Simulation summary

An O atom (bonded to 3 In and 1 Zn; 3.80 Å from the defect) at interstitial H (charge +1; as a hydroxyl; nearest metals In at 2.6 Å, In at 2.6 Å, Zn at 2.8 Å, Ga at 3.0 Å and Ga at 3.0 Å) in amorphous InGaZnO4 of low density (5.53 g/cm³) was studied in HSE06 on r²SCAN geometries (remark: such values missed their lab check; a learned potential made the glass), where its ¹⁷O quadrupolar coupling constant C_Q equals -1.67 MHz.